{"compound": "HfZrO4 (HZO)", "space_group": "P2_1", "system": "Ge substitutional on Hf (GeHf), chemically ordered alloy", "method": "DFT (r2SCAN)", "nearest-neighbour distance dNN of Ge (neighbour: O), charge +2 [Å]": 1.85, "displacement of Ge from the lattice site in charge state +2 [Å]": 0.39, "nearest-neighbour distance dNN of Ge (neighbour: O), charge +1 [Å]": 1.91, "displacement of Ge from the lattice site in charge state +1 [Å]": 0.33, "nearest-neighbour distance dNN of Ge (neighbour: O), charge 0 [Å]": 1.88, "displacement of Ge from the lattice site in charge state 0 [Å]": 0.25}
{"compound": "Pb2ZrTiO6", "space_group": "R3m", "system": "Ge on Ti's site", "method": "DFT (r2SCAN)", "nearest-neighbour distance dNN of Ge (neighbour: O), charge +1 [Å]": 1.90, "displacement of Ge from the lattice site in charge state +1 [Å]": 0.15, "nearest-neighbour distance dNN of Ge (neighbour: O), charge 0 [Å]": 1.89, "displacement of Ge from the lattice site in charge state 0 [Å]": 0.08}
{"compound": "rhombohedral BTO", "system": "Ge substitutional on Ti (GeTi)", "method": "DD-RSH-CAM", "remark": "this charge state isn't settled", "nearest-neighbour distance dNN of Ge (neighbour: O), charge -2 [Å]": 1.93, "displacement of Ge from the lattice site in charge state -2 [Å]": 0.24}